DFT results

MgGeAsP (I2_12_12_1) / PBEsol+D3(BJ) / transverse speed of sound in a polycrystal 2.672 km/s / elastic Debye temperature 315.0 K
Cs2Rb2Li2BiSb (Pm) / SevenNet-l3i5+D3(BJ) (machine-learned potential) (remark: doubtful: it relaxed to a cell whose proportions differ from the given one's by over 8%) / transverse speed of sound in a polycrystal 1.353 km/s / elastic Debye temperature 131.1 K
ZnHgTi2O6 (R3) / DFT-PBEsol / transverse speed of sound in a polycrystal 2.273 km/s / elastic Debye temperature 343.4 K
LiAg2NbSeS3 (Cm) / PET-OMat-S (machine-learned potential) / transverse speed of sound in a polycrystal 1.655 km/s / elastic Debye temperature 179.6 K